Computed values

Task: estimate the DFT (r2SCAN) result for Al₂IrSr [Cmcm].
Answer: colour CIELAB (L*) 75, colour CIELAB (a*) 5, colour CIELAB (b*) 8 and colour CIELAB (C*) 9

Task: estimate the DFT (r2SCAN) result for Re₂Sc₅C₇ [Cmmm].
Answer: reflectance (450 nm) 43 %, reflectance (550 nm) 42 %, reflectance (633 nm) 44 % and reflectance (650 nm) 43 %